{"compound": "Li2NaRbTe2", "space_group": "P4mm", "method": "PET-OMat-S (machine-learned potential)", "Voigt–Reuss–Hill shear modulus [GPa]": 8.79, "isotropic Young's modulus in the Voigt–Reuss–Hill (VRH) scheme [GPa]": 20.22, "C11 [GPa]": 34.23, "C12 [GPa]": -0.52, "C13 [GPa]": 2.22, "C33 [GPa]": 15.15}
{"compound": "BeIn2N4Si", "space_group": "I-42m", "method": "SevenNet-0 (machine-learned potential)", "Voigt–Reuss–Hill shear modulus [GPa]": 69.67, "isotropic Young's modulus in the Voigt–Reuss–Hill (VRH) scheme [GPa]": 180.9, "C11 [GPa]": 203.0, "C12 [GPa]": 111.5, "C13 [GPa]": 119.3, "C33 [GPa]": 244.4}
{"compound": "AlIn2N4Sc", "space_group": "Cmmm", "method": "DFT-PBEsol", "Voigt–Reuss–Hill shear modulus [GPa]": 117.0, "isotropic Young's modulus in the Voigt–Reuss–Hill (VRH) scheme [GPa]": 294.3, "ν_VRH": 0.258, "longitudinal wave velocity of the polycrystalline aggregate [km s⁻¹]": 7.379, "S-wave velocity of the polycrystalline material [km s⁻¹]": 4.214}
{"compound": "Au3Mo", "space_group": "Pmmn", "method": "PET-OMat-S (machine-learned potential)", "Voigt–Reuss–Hill shear modulus [GPa]": 43.52, "isotropic Young's modulus in the Voigt–Reuss–Hill (VRH) scheme [GPa]": 120.2, "ν_VRH": 0.381, "longitudinal wave velocity of the polycrystalline aggregate [km s⁻¹]": 3.701, "S-wave velocity of the polycrystalline material [km s⁻¹]": 1.625, "Debye temperature derived from elastic moduli [K]": 211.2}